Computed values

## aluminum nitride, nitrogen-yttrium pair (N_i–Y_Al), charge +2, spin 1/2, about C1 symmetry, nucleus: Al with 4 N at 1.83 to 2.00 Å, 2.49 Å from the atom with the most spin
HSE results
remark: the isotropic part lacks core polarization
isotropic ²⁷Al hyperfine coupling a: 20.4 MHz
axial ²⁷Al hyperfine coupling b (A∥ = a + 2b): 4.59 MHz

## gallium(III) phosphide, tantalum replacing gallium (Ta_Ga), charge 0, spin 1, about Td symmetry, nucleus: Ga with 4 P at 2.35 to 2.37 Å, 3.89 Å from the atom with the most spin, mean of 12 alike
PBEsol on HSE06 geometries results
remark: the isotropic part lacks core polarization
isotropic ⁶⁹Ga hyperfine coupling a: 98.4 MHz
axial ⁶⁹Ga hyperfine coupling b (A∥ = a + 2b): 2.67 MHz

## rutile TiO2 codoped with 1 Sb_Ti and 1 N_O per 16 f.u., energetically lowest arrangement found, zero-stress geometry, Fmm2, a_rutile ≤ b_rutile, monodomain at 0 K, strain-clamped
LDA results
remark: the same calculation in r2SCAN+rVV10 missed its lab check; functionals disagree on whether it's polar; the cell is polar, so this may be a frozen ferroelectric's response; undoped rutile TiO2 comes out much too soft
permittivity between fields of ±1 MV/cm (along c): 236
polarization induced by 1 MV/cm (along c): 20.79 μC/cm²
energy density stored at 1 MV/cm (along c): 8.42 J/cm³

## SiO2 on 4H-SiC(11-20), C atom (bonded to 4 Si at 1.85 to 1.94 Å; 2.9 Å from the defect's centre; 0.7 Å into the 4H-SiC from the interface) at an O vacancy (charge 0; 2.2 Å into the amorphous SiO2 from the interface) in a stack
PBEsol ΔSCF on HSE06 geometries results
remark: atoms' shifts narrowly missed their lab check; one small model of the interface
core-level C 1s binding-energy shift (relative to the same atom without the defect): -0.02 eV
initial-state part of the C 1s shift (relative to the same atom without the defect): 0.11 eV
final-state (screening) part of the C 1s shift (relative to the same atom without the defect): -0.13 eV

## zirconium orthosilicate in I4_1/amd, yttrium replacing zirconium (Y_Zr), charge +1, spin 1, about C1 symmetry, nucleus: Y with 8 O at 2.20 to 2.61 Å, part of the defect, 2.61 Å from the atom with the most spin
DD-PBE0 on HSE06 geometries results
net spin on the atom (in its Voronoi cell): 0.003 electrons

## β-Si3N4(0001) functionalized with 6.0 NH2 and 6.0 NH per square nanometer, reaction N-H* + N-Ga(NH2)2* → (N)2Ga(NH2)* + NH3 (condensation; following N-H* + GaMe3 → N-GaMe2* + CH4 and then N-GaMe2* + NH3 → N-GaMe(NH2)* + CH4 and then N-GaMe(NH2)* + NH3 → N-Ga(NH2)2* + CH4; the grafted Ga is bonded to one N and one NH2 of the surface), periodic cell with a 1.50 nm² cross section
r²SCAN+rVV10 results
remark: the saddle covers only part of the step
change in the cell's outward dipole (at the transition state, from the surface before the step): 0.45 e Å

## amorphous indium gallium zinc oxide with an atomic ratio of In:Ga:Zn = 5:1:3, O atom (bonded to 2 In and 2 Zn; to 2 In and 3 Zn without the defect; 2.58 Å from the defect) at an O vacancy holding one H (charge -1; as H on metal; the missing O was bonded to 3 In and 1 Zn; nearest metals In at 2.0 Å, In at 2.0 Å, Zn at 2.3 Å, In at 2.5 Å and In at 3.7 Å)
r²SCAN results
remark: such values missed their lab check; a learned potential made the glass; it may ionize in a larger cell; metals trap two of the electrons, and in HSE06 such forms are almost never as stable as charge +1
quadrupole coupling C_Q of ¹⁷O: 2.00 MHz
field-gradient asymmetry η: 0.57

## clean RuO2(110), ordered monolayer of the sulfonic acid C8H18O3S (R-SO3H → RSO3* + H*, R = octyl, H* on a surface anion), areal density 3.4 nm⁻², 2-molecule supercell
rev-vdW-DF2 results
remark: this kind of calculation missed its lab check; r2SCAN+rVV10's magnetism here may be an artefact; without spin, though the layer may be magnetic
monolayer thickness (from the uncoated surface's top atom to the molecules', not counting H): 8.1 Å

## aqueous Si–N cleavage of the Si(NH2)(OH)2-NH2 cluster model of SiN_x with water as the reactant and NH3 as the promoter, explicit solvation by 3 further H2O, 1 mol dm⁻³ etchant, by an associative mechanism
PBE0-D3(BJ)/SMD//B3LYP-D4 results
remark: this method missed its lab check; ωB97M-V's Si-N barriers are far below those from measured etch rates
Gibbs energy barrier at 25 °C (largest rise from the reactants or any minimum reached first): 49.6 kJ/mol
log10 of the Eyring rate per bond in s⁻¹ (25 °C, 1 mol/L of etchant): 4.1

## adsorbed AlI3 on NiAl(110) (mixed Al/Ni termination, CO precoverage 8.5 nm⁻²), simulation cell of 0.94 nm² in the surface plane
optB88-vdW//rev-vdW-DF2 results
remark: the same calculation in rev-vdW-DF2 missed its lab check on clean surfaces
adsorption energy (negative if bound): -0.74 eV

## reaction AlCl* → Al* + Cl* on Al/Rh-terminated RhAl(110) precovered with 8.9 O per nm², simulation cell of 1.01 nm² in the surface plane
harmonic transition-state theory on optB88-vdW//rev-vdW-DF2 results
remark: the same calculation in rev-vdW-DF2 missed its lab check on clean surfaces' barriers; the surface itself rearranges; the saddle has no imaginary mode on a rigid slab; the layer rearranges into a higher form than its reference, and a lower one may exist; may include a further rebuilding of the surface
log10 of the backward rate constant in s⁻¹ (300 °C, per site at unit coverages): 4.2

## amorphous In-Ga-Zn oxide (In:Ga:Zn = 2:3:1), O atom (bonded to 2 In and 1 Ga at 1.82 to 2.23 Å), defect-free, quenched sample 7
HSE06 on r²SCAN geometries results
remark: such values missed their lab check; a learned potential made the glass
quadrupole coupling C_Q of ¹⁷O: -3.31 MHz